First-principles data

non-crystalline SiO2 with 4.1 surface OH groups per square nanometer, H2 adsorbed on a full inhibitor layer of hexamethyldisilazane (bound by SiMe3(NHSiMe3) + H* → SiC3H9* + SiC3H11N; 2.8 per nm²), 1.45 nm² cell, gas at 10 Pa; transition-state theory on optB88-vdW//r2SCAN+rVV10 (remark: r2SCAN+rVV10 missed its lab check on layers' densities and losses; one patch of a glass that a learned potential made; the slab has a lower form); log10 of the equilibrium site occupancy (fraction of sites) by the intact molecule at 250 °C, neglecting reactions -6.4
non-crystalline HfO2 with 6.7 surface OH groups per square nanometer, acetic acid adsorbed, 1.19 nm² cell, gas at 10 Pa; transition-state theory on r2SCAN+rVV10 (remark: not checked against measurements; one patch of a glass that a learned potential made); log10 of the equilibrium site occupancy (fraction of sites) by the intact molecule at 250 °C, neglecting reactions -1.0
amorphous Si3N4 with 4.3×10¹⁴ cm⁻² NH2 and 4.3×10¹⁴ cm⁻² NH, (1-ethyl-1,4-cyclohexadiene)(ethylbenzene)ruthenium adsorbed, 1.16 nm² cell, gas at 10 Pa; transition-state theory on r2SCAN+rVV10 (remark: not checked against measurements; crowded by its periodic images; one patch of a glass that a learned potential made; the slab has a lower form); log10 of the equilibrium site occupancy (fraction of sites) by the intact molecule at 250 °C, neglecting reactions -5.4
clean W(110) surface, H2O adsorbed on a full inhibitor layer of butanal (bound by butanal → C4H7O* + ½ H2; 4.0 per nm²), 1.48 nm² cell, gas at 10 Pa; transition-state theory on optB88-vdW//r2SCAN+rVV10 (remark: r2SCAN+rVV10 missed its lab check on layers' densities and losses); log10 of the equilibrium site occupancy (fraction of sites) by the intact molecule at 250 °C, neglecting reactions -7.2
amorphous Al2O3 with 7.2 OH per nm², Mo(CO)6 adsorbed on a full inhibitor layer of butanoic acid (bound by nPrCOOH + OH* → C4H7O2* + H2O; 4.5 per nm²), 1.11 nm² cell, gas at 10 Pa; transition-state theory on HSE06-D3(BJ)//r2SCAN+rVV10 (remark: not checked against measurements; one patch of a glass that a learned potential made; the slab has a lower form; with estimated vibrations); log10 of the equilibrium site occupancy (fraction of sites) by the intact molecule at 250 °C, neglecting reactions -8.5
clean Ru(0001) surface, bis(cyclopentadienyl)ruthenium adsorbed on a full inhibitor layer of bis(dimethylamino)dimethylsilane (bound by SiMe2(NMe2)2 → SiC6H17N2* + ½ H2; 1.9 per nm²), 1.57 nm² cell, gas at 10 Pa; transition-state theory on rev-vdW-DF2//r2SCAN+rVV10 (remark: not checked against measurements; with estimated vibrations); log10 of the equilibrium site occupancy (fraction of sites) by the intact molecule at 250 °C, neglecting reactions -6.8
clean TiN (100) facet, WCl5 adsorbed on a full inhibitor layer of aniline (bound by aniline → C6H6N* + ½ H2; 4.5 per nm²), 1.78 nm² cell, gas at 10 Pa; transition-state theory on rev-vdW-DF2//r2SCAN+rVV10 (remark: not checked against measurements; its electronic state is in doubt; the adsorbed precursor is ionized, so this holds only at about one per cell; with estimated vibrations); log10 of the equilibrium site occupancy (fraction of sites) by the intact molecule at 400 °C, neglecting reactions -8.9